Calculated properties

[DFT-PBEsol] KErS2 (R-3m, No. 166) (remark: not the ground state; without LO-TO splitting): highest-frequency Γ mode without LO–TO splitting = 259 cm-1
[DFT-PBEsol] Pb3SnS4 (C2/m, No. 12), under biaxial strain of +1.5% in the (001) plane, other dimensions fixed (remark: without LO-TO splitting): highest-frequency Γ mode without LO–TO splitting = 225 cm-1
[DFT-r2SCAN] HgSc2Se4 (P-42m, No. 111), lattice parameters set to HgGa2Se4 values (remark: without LO-TO splitting): highest-frequency Γ mode without LO–TO splitting = 323 cm-1
[DFT-PBEsol] Cu2In4SbPS4 (C222, No. 21) (remark: without LO-TO splitting): highest-frequency Γ mode without LO–TO splitting = 315 cm-1
[DFT-r2SCAN] KSeO2F (P21/m, No. 11), +0.8% uniaxial deformation along [100] (remark: without LO-TO splitting): highest-frequency Γ mode without LO–TO splitting = 908 cm-1
[PET-OMat-S (machine-learned potential)] ScIrSi3 (I4mm, No. 107), lattice parameters set to YIrSi3 values (remark: without LO-TO splitting): highest-frequency Γ mode without LO–TO splitting = 414 cm-1
[DFT-HSE06] CdPt5As (P4/mmm, No. 123) (remark: without LO-TO splitting): highest-frequency Γ mode without LO–TO splitting = 234 cm-1
[DFT-PBEsol] ordered CdS0.25Te0.75 (P3m1, No. 156) (remark: without LO-TO splitting): highest-frequency Γ mode without LO–TO splitting = 266 cm-1
[DFT-r2SCAN] Hf3ScTi4P4 (I4mm, No. 107) (remark: without LO-TO splitting): highest-frequency Γ mode without LO–TO splitting = 400 cm-1
[Stillinger-Weber (force field)] ordered Cd0.2Zn0.8Se0.8Te0.2 (R3m, No. 160), at 1.5 GPa (remark: without LO-TO splitting): highest-frequency Γ mode without LO–TO splitting = 333 cm-1
[DFT-PBEsol] V4MoAl (P4/mmm, No. 123), at 6 GPa (remark: without LO-TO splitting): highest-frequency Γ mode without LO–TO splitting = 367 cm-1
[DFT-HSE06] Y2Ni2Te (P-6m2, No. 187), (0001)-plane biaxial strain: +1% (remark: without LO-TO splitting): highest-frequency Γ mode without LO–TO splitting = 220 cm-1
[DFT-PBEsol] Ga2AlNSb2 (P3m1, No. 156) (remark: without LO-TO splitting): highest-frequency Γ mode without LO–TO splitting = 578 cm-1
[DFT-r2SCAN] TiZrCrRu (P4mm, No. 99) (remark: without LO-TO splitting): highest-frequency Γ mode without LO–TO splitting = 285 cm-1
[DFT-r2SCAN] LaCoH6 (R-3m, No. 166), (0001)-plane biaxial strain: -0.5% (remark: without LO-TO splitting): highest-frequency Γ mode without LO–TO splitting = 1980 cm-1
[DFT-PBEsol] SnSi6C (Pm, No. 6), (100)-plane biaxial strain: -0.75% (remark: without LO-TO splitting): highest-frequency Γ mode without LO–TO splitting = 737 cm-1